We ran r2SCAN+rVV10 on ordered Hf₀.₇₅Ti₀.₂₅O₂ in I4̄2m, tetragonal and found that its density is 9.11 g/cm³ and its cohesive energy is 7.69 eV/atom. When Y3Mg2Os in P4/mmm (spin-orbit: if heavy) is calculated with Ziman's formula (on r2SCAN's electron-phonon coupling, with PBEsol's spin-orbit correction), the rise of the phonon-limited resistivity with temperature at 300 K in r2SCAN, with any correction for spin-orbit coupling is 0.356 % per K. We ran DFT-r2SCAN on Tb5AgTl4 in P4/mmm (remark: 4f moments left out; the magnetic order is undecided) and found that its net moment is 0.01 μB per atom. We ran DFT-r2SCAN on orthorhombic LaTaO₄ and found that its density is 7.76 g/cm³, its energy above competing phases is -49 meV/atom and its cohesive energy is 7.39 eV/atom. We ran DFT-r2SCAN on Sr4Hg3Tl in I4/mmm and found that its root-mean-square Fermi velocity is 6.35 10⁵ m/s, its plasma frequency along a is 4.30 eV, its plasma frequency along b is 4.30 eV and its plasma frequency along c is 4.16 eV. We ran DFT-r2SCAN on stannite Cu₂ZnSiTe₄ and found that its lattice thermal conductivity along a at 300 K by the Boltzmann equation in r2SCAN is 9.25 W/(m K), its lattice thermal conductivity along b at 300 K by the Boltzmann equation in r2SCAN is 9.25 W/(m K), its lattice thermal conductivity along c at 300 K by the Boltzmann equation in r2SCAN is 7.32 W/(m K), its free path beyond which half of the heat is carried at 300 K by the Boltzmann equation in r2SCAN is 143.9 nm, its mean lattice thermal conductivity with one isotope of each element at 300 K by the Boltzmann equation in r2SCAN is 8.83 W/(m K) and its share of the heat-carrying phonons' scattering that is by four-phonon collisions in r2SCAN at 300 K is 15.3 %. When ordered In₀.₅Al₀.₅N in Pna2₁, orthorhombic is calculated with DFT-r2SCAN, the electronic permittivity by r2SCAN is 5.46. When Y₃CoO₆ in Cmc2₁, orthorhombic is calculated with DFT-r2SCAN (remark: without scattering by spins), the lattice thermal conductivity along a at 300 K by the Boltzmann equation in r2SCAN is 3.37 W/(m K), the lattice thermal conductivity along b at 300 K by the Boltzmann equation in r2SCAN is 2.92 W/(m K), the lattice thermal conductivity along c at 300 K by the Boltzmann equation in r2SCAN is 4.86 W/(m K), the mean lattice thermal conductivity with one isotope of each element at 300 K by the Boltzmann equation in r2SCAN is 3.72 W/(m K) and the lattice thermal conductivity in its best direction at 300 K by the Boltzmann equation in r2SCAN is 4.86 W/(m K). When a (010)-oriented SrY₂Si₃O₁₀ surface in P1̄, triclinic is calculated with r2SCAN+rVV10, the surface energy is 0.93 J/m². When Al₂Te₄O₁₁ in P2₁/c, monoclinic is calculated with DFT-r2SCAN, the bulk modulus is 64 GPa. We ran r2SCAN+U on TlBa₂FeO₅ in C2/c, monoclinic and found that its bulk modulus is 82 GPa. We ran DFT-r2SCAN on SrGe2O5 in C2/c and found that its bulk modulus is 55 GPa.